DFT results

According to r²SCAN+rVV10, the reaction AsH3(g) → AsH2* + H* (dissociative adsorption; AsH2 goes to the Al atom and H to the N atom) at two bonded surface atoms (bare Al and bare N) on clean AlN(10-10) (1.23 nm² cell) (remark: charges from the smooth valence density) has a transition-state Bader charge of the reacting aluminum atom of 2.36 e, a transition-state Bader charge of the reacting nitrogen atom of -2.23 e, a transition-state Bader charge of the reacting arsenic atom of 0.17 e and a transition-state Bader charge of the reacting hydrogen atom of 0.11 e.